PBEsol run on cobalt germanide (CoGe) (space group Pnma) finished: atomic volume = 12.7 Å³/atom